Q: What does DFT-r2SCAN give for interstitial Ru in wurtzite AlN (P63mc) (charge +2)?
A: The smallest eigenvalue of the on-site force-constant matrix of Ru is 30.1 eV/Å², the on-site force constant of Ru along the intermediate principal axis is 42.9 eV/Å² and the on-site force constant of Ru along the stiffest direction is 42.9 eV/Å².